First-principles data

1. Ta2W4Mo [R-3m], +0.8% uniaxial strain along [0001]: DFT-HSE06 theoretical E_gap 0.00 eV